Computed values

| compound | space group | system | method | remark | result | experimental value |
|---|---|---|---|---|---|---|
| delta-AuSn | P63/mmc | (10-10) surface | the study of adsorption in HSE06+D4 (starting from r2SCAN's structures) | - | E_ads of OH (HSE06+D4) -0.05 eV; HSE06+D4 adsorption energy of oxygen 1.32 eV; E_ads(O) − E_ads(OH) (HSE06+D4) 1.37 eV | - |
| Nb2OF5 | I4/mmm | (112) surface | r2SCAN meta-GGA | - | surface energy γ 0.58 J/m2 | - |
| tetragonal Al₈CaCu₄ | I4/mmm, No. 139 | - | r2SCAN+rVV10 | - | crystal density 4.34 g/cm3; E_hull (compound itself excluded from the hull) -7 meV per atom; cohesive energy per atom 4.03 eV per atom; N(EF) 0.20 per eV per atom | - |
| triclinic InTe₃ | P1, No. 1 | - | HSE06 hybrid DFT | - | calculated energy band gap 1.11 eV | - |
| monoclinic AgCsTe₂ | C2/m, No. 12 | - | r2SCAN meta-GGA | - | volume 38.1 Å^3/atom | - |
| monoclinic NpO₄Ta | C2/c, No. 15 | - | HSE06 hybrid DFT | - | calculated energy band gap 2.23 eV | - |
| tetragonal Eu₂SrZn | P4/mmm, No. 123 | (001) facet | RPBE | on the Sr side of (001), nearest to Sr | dissociative adsorption barrier of gas-phase N₂ (RPBE) 0.07 eV | - |
| orthorhombic calcium thiogallate | Cccm, No. 66 | - | r2SCAN meta-GGA | - | calculated energy band gap 3.06 eV | CaGa2S4 (orthorhombic, Fddd): band gap 4.2 eV |